Computed values

* Ba4O2TeSe (Amm2, #38): DFT (r2SCAN) absorption edge at α = 10 μm⁻¹ 3.462 eV, spectral reflectance at 589 nm 16.40 %, index of refraction at 589 nm 2.361, extinction coefficient k at 589 nm 0.005, index of refraction at 193 nm 1.675, extinction coefficient k at 193 nm 1.368
* LaAlTiO5 (C2/c, #15): DFT (r2SCAN) absorption edge at α = 10 μm⁻¹ 4.822 eV, spectral reflectance at 589 nm 12.56 %, index of refraction at 589 nm 2.098, extinction coefficient k at 589 nm 0.000, index of refraction at 193 nm 2.484, extinction coefficient k at 193 nm 0.930
* orthorhombic-II hafnium dioxide, uniaxial [010] strain of +1%: hybrid DFT (HSE06) absorption edge at α = 10 μm⁻¹ 6.603 eV, spectral reflectance at 589 nm 14.36 %, index of refraction at 589 nm 2.220, extinction coefficient k at 589 nm 0.000, index of refraction at 193 nm 2.865, extinction coefficient k at 193 nm 0.094 [observed: unstrained HfO2 (phase not stated): refractive index = 1.95 (infrared)]
* Ca3As2 (calcium arsenide) (P63/mmc, #194): DSH absorption edge at α = 10 μm⁻¹ 3.191 eV, spectral reflectance at 589 nm 19.46 %, index of refraction at 589 nm 2.579, extinction coefficient k at 589 nm 0.000, index of refraction at 193 nm 1.604, extinction coefficient k at 193 nm 1.877
* AsF3 (arsenic(III) fluoride) (Ama2, #40): GW (G0W0@r²SCAN) absorption edge at α = 10 μm⁻¹ 9.440 eV, extinction coefficient k at 589 nm 0.000
* SrGe2Br6 (C2/m, #12): rev-vdW-DF2 absorption edge at α = 10 μm⁻¹ 3.308 eV, spectral reflectance at 589 nm 19.38 %, index of refraction at 589 nm 2.573, extinction coefficient k at 589 nm 0.000, index of refraction at 193 nm 1.128, extinction coefficient k at 193 nm 1.020
* Al4S2Se3Te (Pm): HSE06+D3(BJ) absorption edge at α = 10 μm⁻¹ 2.941 eV, spectral reflectance at 589 nm 26.42 %, index of refraction at 589 nm 3.107, extinction coefficient k at 589 nm 0.153, index of refraction at 193 nm 2.404, extinction coefficient k at 193 nm 2.428
* RbVBr6 (F-43m), on the lattice of CsVBr6: evGW@r²SCAN absorption edge at α = 10 μm⁻¹ 3.954 eV, spectral reflectance at 589 nm 11.59 %, index of refraction at 589 nm 2.032, extinction coefficient k at 589 nm 0.000, index of refraction at 193 nm 1.524, extinction coefficient k at 193 nm 1.531
* GeF4 (I-43m): rev-vdW-DF2 absorption edge at α = 10 μm⁻¹ 5.780 eV, spectral reflectance at 589 nm 3.378 %, index of refraction at 589 nm 1.450, extinction coefficient k at 589 nm 0.000, index of refraction at 193 nm 1.685, extinction coefficient k at 193 nm 0.293
* tetragonal silver indium diselenide, uniaxial [001] strain of +2.4%: DFT (r2SCAN) absorption edge at α = 10 μm⁻¹ 1.949 eV, spectral reflectance at 589 nm 27.55 %, index of refraction at 589 nm 3.084, extinction coefficient k at 589 nm 0.589, index of refraction at 193 nm 2.077, extinction coefficient k at 193 nm 2.049 [observed: unstrained AgInSe2 (chalcopyrite, I-42d): refractive index = 2.62 (at 10600 nm)]
* Y2Ga4ScAlN8 (Amm2, #38), uniaxial [001] strain of -2%: HLE16 absorption edge at α = 10 μm⁻¹ 4.023 eV, spectral reflectance at 589 nm 17.98 %, index of refraction at 589 nm 2.472, extinction coefficient k at 589 nm 0.000, index of refraction at 193 nm 2.436, extinction coefficient k at 193 nm 1.890
* Mg2PN3 (Cmc21, #36), uniaxial [001] strain of +1.5%: N12 absorption edge at α = 10 μm⁻¹ 5.215 eV, spectral reflectance at 589 nm 12.73 %, index of refraction at 589 nm 2.110, extinction coefficient k at 589 nm 0.000, index of refraction at 193 nm 2.676, extinction coefficient k at 193 nm 0.980
* CsMg3ZnPAs2 (Pmm2, #25), (010)-plane biaxial strain: -1%: DFT-PBEsol absorption edge at α = 10 μm⁻¹ 2.283 eV, spectral reflectance at 589 nm 33.30 %, index of refraction at 589 nm 3.693, extinction coefficient k at 589 nm 0.351, index of refraction at 193 nm 0.978, extinction coefficient k at 193 nm 1.955
* PtGe2O4 (P21/c, #14): evGW@r²SCAN absorption edge at α = 10 μm⁻¹ 3.185 eV, spectral reflectance at 589 nm 19.57 %, index of refraction at 589 nm 2.587, extinction coefficient k at 589 nm 0.001, index of refraction at 193 nm 2.491, extinction coefficient k at 193 nm 1.029
* AuAlTiSe4 (I-4, #82): DFT (LDA) absorption edge at α = 10 μm⁻¹ 1.279 eV, spectral reflectance at 589 nm 36.99 %, index of refraction at 589 nm 3.291, extinction coefficient k at 589 nm 1.574, index of refraction at 193 nm 1.874, extinction coefficient k at 193 nm 1.557
* NaCuC2 (P4/mmm, #123): hybrid DFT (HSE06) absorption edge at α = 10 μm⁻¹ 3.239 eV, spectral reflectance at 589 nm 10.94 %, index of refraction at 589 nm 1.989, extinction coefficient k at 589 nm 0.000, index of refraction at 193 nm 1.556, extinction coefficient k at 193 nm 0.750
* 2H delafossite silver aluminum oxide, (11-20)-plane biaxial strain: +1.2%: MS0 absorption edge at α = 10 μm⁻¹ 3.012 eV, spectral reflectance at 589 nm 19.93 %, index of refraction at 589 nm 2.613, extinction coefficient k at 589 nm 0.000, index of refraction at 193 nm 0.846, extinction coefficient k at 193 nm 0.940
* Ag2Bi2ZrO4Se2 (I4/mmm), -0.75% biaxial strain in the (001) plane: DFT (r2SCAN) absorption edge at α = 10 μm⁻¹ 1.758 eV, spectral reflectance at 589 nm 32.49 %, index of refraction at 589 nm 3.400, index of refraction at 193 nm 1.907, extinction coefficient k at 193 nm 1.827
* pyrite-type GeN2 (Pa-3, #205), uniaxial [111] strain of -3%: DFT-PBEsol absorption edge at α = 10 μm⁻¹ 3.657 eV, spectral reflectance at 589 nm 22.62 %, index of refraction at 589 nm 2.814, extinction coefficient k at 589 nm 0.000, index of refraction at 193 nm 2.834, extinction coefficient k at 193 nm 1.919
* LiNbCoAl (F-43m), -2.4% uniaxial strain along [110]: mBJ absorption edge at α = 10 μm⁻¹ 1.161 eV, spectral reflectance at 589 nm 69.46 %, index of refraction at 589 nm 5.529, extinction coefficient k at 589 nm 5.458, index of refraction at 193 nm 1.796, extinction coefficient k at 193 nm 2.442
* Sr2SnO4 (strontium orthostannate) (P42/ncm, #138), uniaxial [001] strain of +0.5%: DFT (r2SCAN) absorption edge at α = 10 μm⁻¹ 4.759 eV, spectral reflectance at 589 nm 10.24 %, index of refraction at 589 nm 1.941, extinction coefficient k at 589 nm 0.000, index of refraction at 193 nm 2.451, extinction coefficient k at 193 nm 0.582
* Zn2Cd2SeTe3 (Amm2, #38): hybrid DFT (HSE06) absorption edge at α = 10 μm⁻¹ 2.953 eV, spectral reflectance at 589 nm 22.88 %, index of refraction at 589 nm 2.825, extinction coefficient k at 589 nm 0.148, index of refraction at 193 nm 1.832, extinction coefficient k at 193 nm 2.057
* NaNCO (Pm, #6): evGW0@r²SCAN absorption edge at α = 10 μm⁻¹ 9.111 eV, spectral reflectance at 589 nm 4.479 %, index of refraction at 589 nm 1.537, extinction coefficient k at 589 nm 0.000, index of refraction at 193 nm 1.696, extinction coefficient k at 193 nm 0.000
* RuO4 (ruthenium(VIII) oxide) (C2/c, #15), uniaxial [100] strain of -1.5%: HSE06+D3(BJ) absorption edge at α = 10 μm⁻¹ 3.660 eV, spectral reflectance at 589 nm 18.41 %, index of refraction at 589 nm 2.503, extinction coefficient k at 589 nm 0.000, index of refraction at 193 nm 2.763, extinction coefficient k at 193 nm 1.360